DFT results

Cu$_{2}$Ti in Cmmm, orthorhombic by PBEsol => theoretical density 7.408 g/cm^3, average distance from each atom to its closest neighbor 2.502 Å, unit-cell parameter a 4.384 Å, b lattice parameter 13.35 Å, unit-cell edge length c 2.679 Å, avg. NN distance at the Cu site (12 neighbors) 2.663 Å
Hg$_{4}$Mg$_{2}$SSe$_{5}$ in P3m1, trigonal by r2SCAN => theoretical density 6.331 g/cm^3, average distance from each atom to its closest neighbor 2.602 Å, unit-cell parameter a 4.296 Å, unit-cell edge length c 20.97 Å, avg. NN distance at the Mg site (4 neighbors) 2.576 Å
CaNb$_{2}$O$_{8}$Sn in I$\bar{4}$m2, tetragonal by HSE06 => theoretical density 4.819 g/cm^3, average distance from each atom to its closest neighbor 1.892 Å, unit-cell parameter a 7.058 Å, unit-cell edge length c 6.537 Å, avg. NN distance at the Sn site (8 neighbors) 2.259 Å
AsCuK$_{2}$PRb$_{3}$ in R$\bar{3}$m, rhombohedral, R-3m order with 100% unlike pairs by HSE06 => theoretical density 3.230 g/cm^3, average distance from each atom to its closest neighbor 3.020 Å, unit-cell parameter a 5.815 Å, unit-cell edge length c 53.09 Å
Co$_{2}$FeTe$_{4}$ in C2/m, monoclinic by PBEsol => theoretical density 8.668 g/cm^3, average distance from each atom to its closest neighbor 2.522 Å, unit-cell parameter a 12.19 Å, b lattice parameter 3.816 Å, unit-cell edge length c 6.542 Å, angle between the a and c axes of the conventional cell 120.5 deg
Pb$_{3}$Si$_{5}$Y$_{4}$ in C2, monoclinic by r2SCAN => theoretical density 6.368 g/cm^3, average distance from each atom to its closest neighbor 2.673 Å, unit-cell parameter a 5.704 Å, b lattice parameter 18.02 Å, unit-cell edge length c 5.672 Å, angle between the a and c axes of the conventional cell 91.20 deg
Se$_{2}$Sn$_{2}$Te$_{3}$Zn$_{3}$ in Imm2, orthorhombic by PBEsol => theoretical density 6.725 g/cm^3, average distance from each atom to its closest neighbor 2.795 Å, unit-cell parameter a 4.049 Å, b lattice parameter 5.841 Å, unit-cell edge length c 20.35 Å, avg. NN distance at the Zn site (6 neighbors) 2.850 Å
Al$_{2}$As$_{5}$Ga$_{6}$Sb$_{3}$ in R3m, rhombohedral by r2SCAN => theoretical density 4.991 g/cm^3, average distance from each atom to its closest neighbor 2.493 Å, unit-cell parameter a 4.146 Å, unit-cell edge length c 81.28 Å, avg. NN distance at the As site (4 neighbors) 2.501 Å
PtSiCSn in Pmm2 by r2SCAN => theoretical density 8.548 g/cm^3, average distance from each atom to its closest neighbor 2.162 Å, unit-cell parameter a 3.333 Å, b lattice parameter 3.530 Å, unit-cell edge length c 11.69 Å, avg. NN distance at the Pt site (8 neighbors) 2.923 Å
CuErGe in P6$_{3}$/mmc, hexagonal by PBEsol => theoretical density 9.110 g/cm^3, average distance from each atom to its closest neighbor 2.618 Å, unit-cell parameter a 4.181 Å, unit-cell edge length c 7.306 Å, avg. NN distance at the Er site (14 neighbors) 3.117 Å
Co3Sn4 in C2/m, spins alternating (010) planes by PBEsol => theoretical density 9.002 g/cm^3, average distance from each atom to its closest neighbor 2.543 Å
CrNbSi$_{6}$Ta$_{4}$ in P2/m, monoclinic by r2SCAN => theoretical density 8.602 g/cm^3, average distance from each atom to its closest neighbor 2.517 Å, b lattice parameter 3.633 Å, unit-cell edge length c 8.883 Å, avg. NN distance at the Si site (6 neighbors) 2.556 Å
Ag$_{6}$NbPS$_{8}$ in P$\bar{4}$m2, tetragonal by HSE06 => theoretical density 3.457 g/cm^3, average distance from each atom to its closest neighbor 2.324 Å, unit-cell parameter a 8.866 Å, unit-cell edge length c 6.279 Å, avg. NN distance at the P site (4 neighbors) 2.051 Å
MnNiSb2 in P-3m1 by r2SCAN (remark: not the ground state) => theoretical density 7.622 g/cm^3, average distance from each atom to its closest neighbor 2.651 Å, unit-cell parameter a 4.081 Å, unit-cell edge length c 5.394 Å, avg. NN distance at the Ni site (8 neighbors) 2.651 Å
CoRuZr$_{2}$ in R$\bar{3}$m, rhombohedral by r2SCAN (remark: not the ground state) => theoretical density 8.355 g/cm^3, average distance from each atom to its closest neighbor 2.799 Å, unit-cell parameter a 4.587 Å, unit-cell edge length c 11.20 Å, avg. NN distance at the Ru site (8 neighbors) 2.806 Å
BrIN$_{2}$Sn$_{2}$ in Pmm2, orthorhombic by rev-vdW-DF2 => theoretical density 5.668 g/cm^3, average distance from each atom to its closest neighbor 2.380 Å, unit-cell parameter a 3.678 Å, b lattice parameter 4.151 Å, unit-cell edge length c 9.063 Å, avg. NN distance at the Sn site (4 neighbors) 2.194 Å
Fe2Pd in P-3m1 by PBEsol => theoretical density 9.479 g/cm^3, average distance from each atom to its closest neighbor 2.511 Å, unit-cell parameter a 4.150 Å, unit-cell edge length c 5.122 Å, avg. NN distance at the Pd site (14 neighbors) 2.719 Å
RbLiMoO$_{4}$ (rubidium lithium molybdate) in P31c, trigonal by HSE06 => theoretical density 3.244 g/cm^3, average distance from each atom to its closest neighbor 1.950 Å, unit-cell parameter a 5.580 Å, unit-cell edge length c 9.583 Å, avg. NN distance at the Mo site (4 neighbors) 1.757 Å
MgNi$_{4}$Zn$_{3}$ in P4/mmm, tetragonal by r2SCAN => theoretical density 7.885 g/cm^3, average distance from each atom to its closest neighbor 2.490 Å, unit-cell parameter a 3.871 Å, unit-cell edge length c 6.398 Å, avg. NN distance at the Ni site (12 neighbors) 2.587 Å
Heusler Co$_{2}$FeGa, -0.8% biaxial strain in the (001) plane by r2SCAN => theoretical density 8.934 g/cm^3, average distance from each atom to its closest neighbor 2.450 Å, shortest Fe nearest-neighbour distance 2.450 Å, d$_{max}$ from Fe to its first coordination shell 2.450 Å, strain along the (001) plane normal 0.972 %
NPRu in P2$_{1}$/c, monoclinic by r2SCAN => theoretical density 6.945 g/cm^3, average distance from each atom to its closest neighbor 1.843 Å, unit-cell parameter a 5.362 Å, b lattice parameter 5.413 Å, unit-cell edge length c 5.359 Å, angle between the a and c axes of the conventional cell 116.1 deg
UAl3 in Pm-3m, +1.5% uniaxial strain along [001] by PBEsol (remark: not the ground state) => theoretical density 7.002 g/cm^3, average distance from each atom to its closest neighbor 2.972 Å, shortest U nearest-neighbour distance 2.972 Å, d$_{max}$ from U to its first coordination shell 3.000 Å, mean lateral strain ε$_{lat}$ -0.358 %; vs measured: unstrained UAl3 (AuCu3 type, Pm-3m): density 6.7 g/cm³ (X-ray density)
Cu$_{2}$InU$_{2}$ in P4/mbm, tetragonal by PBEsol (remark: not the ground state) => theoretical density 12.34 g/cm^3, average distance from each atom to its closest neighbor 2.695 Å, unit-cell parameter a 8.254 Å, unit-cell edge length c 2.837 Å, avg. NN distance at the Cu site (9 neighbors) 2.808 Å
La$_{5}$Se$_{4}$Tl in I4/m, tetragonal by r2SCAN => theoretical density 6.739 g/cm^3, average distance from each atom to its closest neighbor 3.074 Å, unit-cell parameter a 9.831 Å, unit-cell edge length c 6.195 Å, avg. NN distance at the Tl site (6 neighbors) 3.143 Å
HfMo2CrN4 in P-6m2, P-6m2 order with 14% unlike pairs by PBEsol => theoretical density 10.11 g/cm^3, average distance from each atom to its closest neighbor 2.132 Å, unit-cell parameter a 2.863 Å, unit-cell edge length c 22.14 Å
KCu4As3 in P4/mmm by r2SCAN => theoretical density 5.701 g/cm^3, average distance from each atom to its closest neighbor 2.529 Å, unit-cell parameter a 4.009 Å, unit-cell edge length c 9.388 Å, avg. NN distance at the Cu site (4 neighbors) 2.429 Å
CuPdSr$_{4}$Zn$_{2}$ in P$\bar{6}$2m, hexagonal by r2SCAN => theoretical density 4.082 g/cm^3, average distance from each atom to its closest neighbor 2.879 Å, unit-cell parameter a 7.574 Å, unit-cell edge length c 16.00 Å
BiCl$_{4}$Cu$_{2}$S$_{2}$Sb in Amm2, orthorhombic by r2SCAN => theoretical density 5.023 g/cm^3, average distance from each atom to its closest neighbor 2.461 Å, unit-cell parameter a 8.457 Å, b lattice parameter 3.937 Å, mean first-shell distance at the Cl site 2.910 Å
Ag$_{9}$Au in Pmmm, orthorhombic by r2SCAN => theoretical density 11.20 g/cm^3, average distance from each atom to its closest neighbor 2.888 Å, avg. NN distance at the Au site (12 neighbors) 2.909 Å
Ag$_{2}$AlGaSe$_{4}$ in I$\bar{4}$, tetragonal by HSE06 => theoretical density 5.233 g/cm^3, average distance from each atom to its closest neighbor 2.470 Å, unit-cell parameter a 6.018 Å, unit-cell edge length c 11.01 Å, avg. NN distance at the Ag site (4 neighbors) 2.669 Å
In$_{2}$Se$_{5}$Sr$_{2}$ in Ima2, orthorhombic by r2SCAN => theoretical density 4.943 g/cm^3, average distance from each atom to its closest neighbor 2.724 Å, unit-cell parameter a 18.77 Å, b lattice parameter 7.784 Å, unit-cell edge length c 7.358 Å, mean first-shell distance at the Se site 2.815 Å
Fe$_{2}$Hf$_{3}$Ti in Amm2, orthorhombic by PBEsol => theoretical density 11.83 g/cm^3, average distance from each atom to its closest neighbor 2.655 Å, unit-cell parameter a 4.392 Å, b lattice parameter 4.395 Å, unit-cell edge length c 10.11 Å, avg. NN distance at the Fe site (8 neighbors) 2.668 Å